DFT results

compound  space group  system  theory  calculated band gap [eV]  measured
tetragonal Cu$_2$CdGeTe$_4$  I$\bar{4}$2m  ε$_{biax}$ = -1.2% in the (001) plane  B3LYP  0.9  -
monoclinic MgCd$_2$Cl$_6$  C2/m  -  revM11  10.5  -
Ca2MoSeO8  I-4  +1.8% shear strain between [110] and [001]  HSE06  5.5  -
monoclinic Bi$_4$Se$_3$  C2/m  -  optB86b-vdW  0.0  -
tetragonal ordered Ga$_{0.2}$Al$_{0.8}$As  I$\bar{4}$m2  +1% uniaxial strain parallel to [110]  B3PW91  2.4  -
hexagonal ScV$_2$B$_6$  P6$_3$/mmc  -  PBEsol  0.0  -
tetragonal ordered HgS$_{0.4}$Te$_{0.6}$  I$\bar{4}$m2  -  PBEsol  0.0  -
AgYF4  P4/mmm  on the lattice of AgSbF4  RS-DDH  6.6  -
h-BN  P63/mmc  +1.5% uniaxial strain along [1-100], other dimensions held  HSE06  4.7  unstrained BN (hexagonal (α-BN), P63/mmc): band gap = 6.0 eV (approximate)
monoclinic Mo$_3$VSe$_4$Te$_4$  Pm  -4.5% uniaxial strain parallel to [010]  PBEsol  0.0  -
Sn4S4SeTe3  P3m1  -1% biaxial strain in the (0001) plane  r²SCAN-L  0.0  -
orthorhombic Ag$_2$In$_4$BiSbTe$_4$  C222  -  PBE0  0.8  -